compound & symmetry & theory & plasma frequency [eV] & √⟨v_F²⟩ [×10⁵ m/s] & resistivity–mean free path product (ρλ) [×10⁻¹⁶ Ω m²] & smallest principal plasma frequency [eV] & ω$_p$,max [eV] & resistivity–mean free path product along the best axis [×10⁻¹⁶ Ω m²] \\
\hline
CaSc(BO3)2 & R-3 & r²SCAN & 1.17 & 1.12 & 43.7 & 0.50 & 1.39 & 31.7 \\